Calculated properties

At the harmonic transition-state theory on rev-vdW-DF2 level, the dissociation of adsorbed Ir(CH2CHCH2)(CO)3 into adsorbed Ir(CH2CHCH)(CO)3 and H on O-precovered Ir(111) (7.4 O atoms per nm²) (in-plane cell area 1.61 nm²) (remark: this method missed its lab check on clean surfaces' barriers; the barrier may be far too high, as the path may not begin at the reactant's lowest pose; may be too fast, as any rise to the separated fragments isn't counted) shows a log10 of the reaction probability per collision from the gas (300 °C, if the layer doesn't block it) of 0.0.
At the harmonic transition-state theory on optB88-vdW//rev-vdW-DF2 level, the reaction SiH(CH3)3* → SiH(CH3)2* + CH3* on Ru(0001) precovered with 5.9 CH3 per nm² (1.02 nm² cell) (remark: the same calculation in rev-vdW-DF2 missed its lab check on clean surfaces' barriers; any barrier to entering the layer is left out; only an estimate, as no saddle converged; may be too fast, as any rise to the separated fragments isn't counted) shows a log10 of the reaction probability per collision from the gas (300 °C, if the layer doesn't block it) of -5.2.